DFT results

formula	symmetry	system	method	remark	harmonic mean of the directional hole effective masses [m_0]
HfSSe	No. 12	two-dimensional structure, 1-layer	GLLB-SC	-	0.228
Y2Sc3AlN6	C2/m	-	rVV10	doubtful: the gap is so narrow that the bands may be inverted	0.397